Simulation summary

| compound | symmetry | system | functional | remark | work function [eV] | experiment |
|---|---|---|---|---|---|---|
| ScBiSb2Te6 | - | Ge replacing Sb (site 1 of 2) in a sheet, site fraction 1/4 | DFT (PBE) | doubtful | 4.80 | - |
| fcc La | - | (001) surface, 7.7 Å thick film | r2SCAN meta-GGA | - | 2.73 | La (P63/mmc): work function = 3.4 eV |
| orthorhombic CoPtAl2 | Pmc2_1 | (010) surface, 15.5 Å thick film | DFT (PBE) | - | 4.87 | - |
| Co2InSb | C2/m | (100) surface, 18.1 Å film | DFT (PBEsol) | - | 4.38 | - |